Calculated properties

1. Ca2Ag3Al (space group P63/mmc): r²SCAN absorption of a small sphere in water (400 to 700 nm) 28 μm²/μm³, absorption of a small sphere in water (700 to 1350 nm) 4.5 μm²/μm³
2. Pt₃ZrCa₂Ge₄ (space group P4̄m2): r²SCAN absorption of a small sphere in water (400 to 700 nm) 20 μm²/μm³, absorption of a small sphere in water (700 to 1350 nm) 6.7 μm²/μm³
3. WSc₂C₂ (space group C2/c): r²SCAN absorption of a small sphere in water (400 to 700 nm) 17 μm²/μm³, absorption of a small sphere in water (700 to 1350 nm) 7.8 μm²/μm³
4. Mg2AuAl3 (space group P63/mmc): r²SCAN absorption of a small sphere in water (400 to 700 nm) 8.5 μm²/μm³, absorption of a small sphere in water (700 to 1350 nm) 2.5 μm²/μm³
5. Nb2WAu (space group Cmmm): r²SCAN absorption of a small sphere in water (400 to 700 nm) 12 μm²/μm³, absorption of a small sphere in water (700 to 1350 nm) 3.5 μm²/μm³
6. Mg2Ir3PtSi4 (space group P-4m2): r²SCAN absorption of a small sphere in water (400 to 700 nm) 17 μm²/μm³, absorption of a small sphere in water (700 to 1350 nm) 5.3 μm²/μm³
7. BaCa2LaCu (space group P4/mmm): r²SCAN absorption of a small sphere in water (400 to 700 nm) 40 μm²/μm³, absorption of a small sphere in water (700 to 1350 nm) 7.0 μm²/μm³
8. La3Ir4Al7 (space group C2/m): r²SCAN absorption of a small sphere in water (400 to 700 nm) 17 μm²/μm³, absorption of a small sphere in water (700 to 1350 nm) 4.6 μm²/μm³
9. PdIr₂Sc₄ (space group R3̄m): r²SCAN absorption of a small sphere in water (400 to 700 nm) 18 μm²/μm³, absorption of a small sphere in water (700 to 1350 nm) 5.5 μm²/μm³
10. Co₆BaAs₄ (space group I4/mmm): r²SCAN absorption of a small sphere in water (400 to 700 nm) 21 μm²/μm³, absorption of a small sphere in water (700 to 1350 nm) 6.0 μm²/μm³
11. In2TeCl (space group Pmmn): r²SCAN+rVV10 absorption of a small sphere in water (400 to 700 nm) 14 μm²/μm³, absorption of a small sphere in water (700 to 1350 nm) 6.4 μm²/μm³
12. SnAgTh (space group P6₃/mmc): r²SCAN absorption of a small sphere in water (400 to 700 nm) 15 μm²/μm³, absorption of a small sphere in water (700 to 1350 nm) 4.6 μm²/μm³